DFT results

fluorinated monoclinic HfO₂(1̄11) surface (18.3 F/nm²), Hf atom (bonded to 4 N, and to F of the surface) of intact adsorbed Hf(NEtMe)4, coverage = 0.76/nm2 by PBEsol ΔSCF on r²SCAN+rVV10 geometries (remark: not checked against measurements; the surface is metastable, as it has a lower form; a bond of the surface opens; less sure for a transition metal in a compound) => core-level Hf 4f7/2 binding-energy shift (relative to Hf bonded to 4 N in gaseous Hf(NEtMe)4) 1.40 eV